Computed values

| formula | case | method | remark | formation energy (gas-phase references: H₂O, CH₄, H₂) [eV] | adsorption energy difference from the bare surface (positive if weaker) [eV] |
|---|---|---|---|---|---|
| HCOO on the (0001) surface of ruthenium precovered with 11.8 oxygen atoms per nm² | slab area 1.02 × 10⁻¹⁴ cm² per cell | rev-vdW-DF2 | this method missed its lab check on clean surfaces | 1.77 | 1.10 |